[PET-OMat-S (machine-learned potential)] tetragonal Mo2Ag2Cu (I4mm, #107), under 8 GPa (remark: without LO-TO splitting): ω_max(Γ) = 235 cm^-1
[PBEsol] hexagonal NiZn2Al6 (P-62m, #189) (remark: without LO-TO splitting): ω_max(Γ) = 322 cm^-1
[r2SCAN+D3(BJ)] trigonal Bi2H2ClI3 (P3m1, #156) (remark: without LO-TO splitting): ω_max(Γ) = 796 cm^-1
[r²SCAN] Y2Se3 (C2/m) (remark: without LO-TO splitting): ω_max(Γ) = 225 cm^-1